compound, method, remark, result
Cr on W's site beside O on Se's site in free-standing monolayer 2H-WSe2, HSE06 hybrid DFT, a hybrid suits the metal reservoir poorly; not checked against measurements, "formation energy when neutral (from bcc Cr, O2 gas, bcc W and solid Se) -0.15 eV"
free-standing monolayer phosphorene with an O adatom, r2SCAN+rVV10, not checked against measurements, formation energy of the neutral defect relative to gas-phase O2 -2.23 eV